When In segregated at the Σ5 (310)[001] symmetric tilt grain boundary in fcc Cu (solute concentration at the boundary of 1 atom/0.81 nm²) is calculated with DFT (PBEsol) (remark: the same calculation in r2SCAN missed its lab check), the segregation energy at the most stable site, relative to a substitutional site in bulk Cu (negative = favorable segregation) is -1.07 eV.